DFT results

PBEsol on HSE06 geometries gives the point defect Ga_As in cubic GaAs (charge -1, spin 1/2, about C3v symmetry, nucleus: As with 4 Ga at 2.45 Å, 7.96 Å from the atom with the most spin, mean of 3 alike) (remark: the isotropic part lacks core polarization; in a test radical the isotropic part was over 25% off the all-electron value) a ⁷⁵As isotropic hyperfine coupling constant a_iso of 4.17 MHz and a b(⁷⁵As) (anisotropic hf term, A∥ = a + 2b) of 3.92 MHz.